DFT results

Task: estimate the r²SCAN+rVV10 result for Mg$_4$Te$_3$Se (Pmm2, No. 25).
Answer: shear modulus 14 GPa and Young's modulus 38 GPa

Task: estimate the r²SCAN+rVV10, for the best-conducting or the mean polarisation result for SrZnBi2 (I4/mmm) (remark: above a zero of ε1 at 1.58 eV that is too damped to count).
Answer: energy of the lowest plasmon for the best-conducting or the mean polarisation 12.63 eV

Task: estimate the HSE06 result for MgSb$_2$Te$_4$ (R-3m, No. 166).
Answer: volume 32.2 Å³ per atom

Task: estimate the r²SCAN result for Mg2Si (Fm-3m).
Answer: density 2.00 g/cm³, energy above competing phases -85 meV/atom and cohesive energy 2.90 eV/atom
As measured, it has a density of 1.99 g/cm³ (300 K).

Task: estimate the r²SCAN+rVV10 result for the Al$_2$(CN$_2$)$_3$(01-12) surface (R-3c, No. 167).
Answer: surface energy 0.69 J/m²

Q: What does Boltzmann equation in r²SCAN+rVV10 give for SrGeSe2 (Pmc21)?
A: The share of the lattice thermal conductivity that is tunnelling between modes at 300 K by the Boltzmann equation in r2SCAN is 5.84 %, the ratio of the best direction's lattice thermal conductivity to the worst's at 300 K by the Boltzmann equation in r2SCAN is 1.92, the lattice thermal conductivity in its worst direction at 300 K by the Boltzmann equation in r2SCAN is 1.57 W/(m K), the mean width of the phonons, as a share of their frequency, at 300 K by the Boltzmann equation in r2SCAN is 1.98 % and the mean lattice thermal conductivity at 300 K by the Boltzmann equation in r2SCAN is 2.29 W/(m K).

Q: What does r²SCAN, with a whole hole give for KCu$_2$H$_3$P$_2$O$_8$F$_2$ (C2/m, No. 12)?
A: The cross-section at the first peak of the O K edge with a whole hole is 0.164 Mb, the first peak of the O K edge with a whole hole is 530.99 eV, the first inflection of the O K edge with a whole hole is 530.6 eV and the tallest peak of the O K edge with a whole hole is 536.8 eV.

Task: estimate the HSE06 result for zinc-blende beryllium polonide.
Answer: net moment 0.00 μB per atom

Task: estimate the r²SCAN result for V$_7$Zn (R-3m, No. 166).
Answer: energy of formation 0.00 eV per atom

Q: What does r²SCAN+rVV10 give for LaTb$_2$Se$_4$ (Cmcm, No. 63)?
A: The energy of formation is -2.25 eV per atom.

Q: What does r²SCAN give for magnesium dithiocyanate (C2/m, No. 12)?
A: The shear modulus is 10 GPa and the Young's modulus is 25 GPa.

Task: estimate the r²SCAN result for the TaMn$_2$Pd$_9$(113) surface (P4/mmm, No. 123).
Answer: surface energy 1.67 J/m²